Computed values

## bare TiN(100), reaction LaCp3 → La(C5H5)2* + C5H5* (LaCp3 = tris(cyclopentadienyl)lanthanum) at a full inhibitor layer of aniline (bound by aniline → C6H6N* + ½ H2; 4.5 per nm²), 1.78 nm² cell
r²SCAN+rVV10 results
remark: not checked against measurements; a surface atom is drawn up, over an unknown barrier; from a constrained structure, not a true saddle; its electronic state is in doubt
activation barrier (from the adsorbed state): 7.98 eV

## amorphous Al2O3 film surface with an areal OH density of 7.2/nm², reaction SiPh(OMe)3 → SiPh(OMe)2* + OMe* (with one of the surface's OH pulled off it and onto the Si, so that the unit has no bond to the surface; SiPh(OMe)3 = trimethoxy(phenyl)silane), 2.22 nm² cell
ωB97M-V//r²SCAN+rVV10 results
remark: r2SCAN+rVV10 missed its lab check on barriers; a higher saddle may lie on the way; one patch of a glass that a learned potential made; the slab has a lower form
activation barrier (from the adsorbed state): 1.18 eV
transition-state energy (relative to the separated reactants): -0.60 eV

## amorphous SiO2 slab bearing 4.1 surface Si-CH3 groups per nm², reaction Hf(NEtMe)4 → Hf(NEtMe)3* + NEtMe* (opening one of the surface's Si-O bonds; Hf(NEtMe)4 = tetrakis(ethylmethylamido)hafnium), 1.45 nm² cell
r²SCAN+rVV10 results
remark: this method missed its lab check on barriers; a lower path may exist; may include the release of crowding strain; one patch of a glass that a learned potential made; the saddle covers only part of the step; the slab may have a lower form
activation barrier (from the adsorbed state): 1.61 eV
transition-state energy (relative to the separated reactants): 0.75 eV

## Si(100)(2×1) saturated with one OH/H pair per dimer (all OH on one side of the row), reaction O-H* + RuCp2 → O-Ru(C5H5)* + CpH (RuCp2 = bis(cyclopentadienyl)ruthenium), 1.18 nm² cell
ωB97M-V//r²SCAN+rVV10 results
remark: r2SCAN+rVV10 missed its lab check on barriers
activation barrier (from the adsorbed state): 2.61 eV
transition-state energy (relative to the separated reactants): 1.70 eV